Crystal  Space group  System  Functional  Remark  Result
diamond-cubic germanium  -  defect pair of an O interstitial and a F interstitial ($\mathrm{O_{i}}$–$\mathrm{F_{i}}$), at the measured lattice, charge +1, Cs symmetry, local vibrational mode: the highest of 4, an asymmetric Ge-O-Ge stretch  DFT (r2SCAN)  -  harmonic wavenumber 768 cm-1; harmonic wavenumber (64-site cell, one k-point) 759 cm-1; harmonic wavenumber (¹⁸O in place of ¹⁶O at the defect's O) 729 cm-1
wurtzite gallium(III) nitride  P6$_3$mc  defect pair of Mg replacing Ga and Li replacing Ga (MgGa–LiGa), charge -1, C1 but nearly Cs symmetry, local vibrational mode: the highest of 5, mostly of atoms other than the defect's Li, in a phonon gap  RPBE at r²SCAN's lattice  its lab check passed, but had no case like this  harmonic wavenumber 483 cm-1
α-cristobalite SiO$_2$(101) surface with 4.9 single silanol groups per nm²  -  band of the antisymmetric Hf-O stretch of O bonded to C and Hf (one mode per cell) at the reacting site after the step O-H* + Hf(OEt)4 → O-Hf(OEt)3* + EtOH, 1.6 nm² per periodic cell  r²SCAN+rVV10  such values missed their lab check in r2SCAN+rVV10; the product may have lower forms  harmonic wavenumber 507 cm-1; harmonic wavenumber with D in place of H 468 cm-1
p(2×2)-O on Ru(0001) at a quarter monolayer in hcp hollows  -  band of the antisymmetric In-C stretch of CH3 bonded to In (one mode per cell) at the reacting site after the step InMe3 → InMe2* + Me*, 1.0 nm² per periodic cell  rev-vdW-DF2  such values missed their lab check in r2SCAN+rVV10; the product may have lower forms  harmonic wavenumber 528 cm-1
NH$_2$/NH-terminated β-Si$_3$N$_4$(0001) (6.0 NH$_2$ nm⁻², 6.0 NH nm⁻²)  -  band of the twist of CH2 bonded to C and Ru (mixed with the rock of CH2 bonded to C and Ru; the higher in wavenumber of 2 such; one mode per cell) at the reacting site after the step Ru(dmbd)(CO)3 → Ru(dmbd)(CO)2* + CO (dmbd = 2,3-dimethylbutadiene), 1.5 nm² per periodic cell  DFT-PBEsol  such values missed their lab check in r2SCAN+rVV10; the product may have lower forms  harmonic wavenumber 813 cm-1
hydroxylated monoclinic HfO2(-111), with 2.3 terminal OH and 2.3 bridging OH per nm²  -  band of the antisymmetric Si-C stretch of CH3 bonded to Si (mixed with the rock of CH3 bonded to Si; 2 modes per cell) at the reacting site after the step O-H* + SiMe3(NMe2) → O-SiMe3* + HNMe2, 1.3 nm² cell  r²SCAN+rVV10  such values missed their lab check in r2SCAN+rVV10; the product may have lower forms  harmonic wavenumber (intensity-weighted mean) 684 cm-1; harmonic wavenumber with D in place of H 563 cm-1
CuAu-type InGaAs$_2$  -  defect pair of C replacing As and C replacing As (CAs–CAs), In and Ga in alternate (001) planes (the real alloy is mostly random), charge +2, C1 symmetry, local vibrational mode: the 2nd highest of 4 found about its light atoms  DFT (r2SCAN)  -  harmonic wavenumber 430 cm-1; harmonic wavenumber (64-site cell, one k-point) 427 cm-1; harmonic wavenumber (¹³C in place of ¹²C at both of the defect's C) 415 cm-1
H/Si(100)-(2×1) at 1 ML coverage (one H on each dimerized Si)  -  band of the O-C stretch of CH3 bonded to O (mixed with the C-C stretch of CH2 bonded to C and Si; 3 modes per cell) at the reacting site after the step Si-H* + Si(nPr)(OMe)3 → Si-Si(nPr)(OMe)2* + MeOH, 1.2 nm² per periodic cell  r²SCAN+rVV10  the product may have lower forms  harmonic wavenumber (intensity-weighted mean) 1087 cm-1; harmonic wavenumber with D in place of H 1039 cm-1